First-principles data

When a bilayer of α-In2Se3-type In2S3 (fourfold side up) on α-In2Se3-type In2S3 (fourfold side down) midway between AbBcA BaCcB and AbBcA CbAaC stacking (anion sites in capitals, lowest plane first, at a biaxial strain of +4%) is calculated with HSE06-D3(BJ) on r2SCAN+rVV10 geometries (remark: not checked against measurements; sensitive to the layer spacing, which this method didn't relax), the energy measured from that of the AbBcA BaCcB stacking sequence is 39.87 meV per unit cell. We ran HSE06-D3(BJ) on r2SCAN+rVV10 geometries on a bilayer of α-In2Se3-type Al2Se3 (fourfold side up) on α-In2Se3-type Al2Se3 (fourfold side down) in AbBcA AcBbA stacking (stacking notation starts at the bottom, capitals mark anions) (remark: not checked against measurements; sensitive to the layer spacing, which this method didn't relax) and found that its energy measured from that of the AbBcA BaCcB stacking sequence is 109.19 meV per unit cell.